Calculated properties

low-density amorphous InGaZnO4 (4.75 g/cm³), In atom (with a share of the trapped electrons; neighbours O at 2.12, 2.17 and 2.63 Å; nearest metal Zn at 2.73 Å; 2.98 Å from the defect) at interstitial H (charge -1; as a hydroxyl; nearest metals In at 2.5 Å, Zn at 2.5 Å, In at 2.8 Å, Ga at 2.9 Å and In at 3.0 Å) | LAK on r2SCAN geometries (remark: such values missed their lab check, which had only other elements; a learned potential made the glass; metals trap two of the electrons, and in HSE06 such forms are almost never as stable as charge +1) | ¹¹⁵In quadrupolar coupling constant C_Q: 421 MHz | EFG asymmetry parameter η: 0.79
a-In-Zn-O (cation ratio In:Zn = 5:1), In atom (bonded to 5 O at 2.07 to 2.26 Å), defect-free, quenched sample 2 | r2SCAN with semicore states (remark: such values missed their lab check, which had only other elements; a learned potential made the glass) | ¹¹⁵In quadrupolar coupling constant C_Q: -213 MHz